We ran MS2 on Nb3B4 (space group Immm) and found that its theoretical bandgap energy is 0.00 eV. In experiments on it, the band gap is 0 eV (metallic, no gap).
When Zn3CoN (space group P4/mmm) is calculated with PBEsol, the atomic volume is 12.3 Å³ per atom.
When RbBrCl2 (space group R-3m) is calculated with vdW-DF2, the theoretical minimum direct energy gap is 2.035 eV.
When Bi2N (space group I41/amd) is calculated with r2SCAN, the electronic DOS in a window of about ±0.2 eV centered on the Fermi energy is 0.344 states/eV per atom.
We ran r²SCAN-L on MoPt3Zn2 (space group P4/mmm) and found that its atomic volume is 14.9 Å³ per atom.
We ran SevenNet-0 (machine-learned potential) on Li2TlRhO4 (space group P2/m) and found that its formation energy is -1.17 eV/atom.
When W4Ru3 (space group R3m) is calculated with r²SCAN+D3(BJ)-ATM+SOC, the atomic volume is 15.1 Å³ per atom.
When TiVGe2Si2 (space group F222) (keeping the TiNbGe2Si2 lattice) is calculated with PBEsol, the electron-phonon coupling constant λ is 0.243 and the electron mean free path λ (300 K) is 10.59 nm.
We ran r²SCAN+rVV10 on Zr2Ge (space group P4/nmm) and found that its electronic DOS in a window of about ±0.2 eV centered on the Fermi energy is 0.619 states/eV per atom.
When rhombohedral bismuth selenide (space group R-3m) (-4.5% [0001] uniaxial strain, lateral dimensions fixed) is calculated with PET-OMAD-S+D3(BJ) (machine-learned potential), the E(ε) − E(0) is 12.09 meV atom⁻¹ and the uniaxial stress σ (positive in tension) is -3.349 GPa.
We ran optB88-vdW on ZrTa2C (space group P63/mmc) (keeping the ZrW2C lattice) and found that its electronic DOS in a window of about ±0.2 eV centered on the Fermi energy is 0.850 states/eV per atom.
We ran r²SCAN+D3(BJ) on Cs2KLa3Te6 (space group C2/m) and found that its hole eff. mass (directional harmonic avg.) is 0.522 mₑ.